| crystal | space group | case | method | remark | ΔE relative to the FM-initialized calculation [meV per Fe atom] |
|---|---|---|---|---|---|
| Ba₂FeNbO₆ | P4/mmm | ferromagnetic (110) planes stacked antiferromagnetically | r²SCAN | doubtful: it includes the strain energy of another functional's geometry | -215.0 |
| Pb₂FeNbO₆ | Pmm2 | ISPIN = 1 | PBEsol | - | 597.5 |
| Fe₂AsBr | P6̄m2 | ferromagnetic (101̄0) planes stacked antiferromagnetically | optB88-vdW | doubtful: it includes the strain energy of another functional's geometry | -138.8 |
| ZrFe4Al8 | I4/mmm | no spin | PBEsol | - | 165.5 |
| L10 PdFe | P4/mmm | spins alternating (001) planes | PBE | doubtful: it includes the strain energy of another functional's geometry | 75.19 |
| LaFeO₃ | R3̄c | ISPIN = 1 | PBE | doubtful: it includes the strain energy of another functional's geometry | 622.0 |
| Fe3Sn | P63/mmc | no spin | r²SCAN | doubtful: it includes the strain energy of another functional's geometry | 1031 |
| Fe2Ta4S5Se5 | Cm | no spin | r2SCAN+rVV10 | doubtful: it includes the strain energy of another functional's geometry | 268.2 |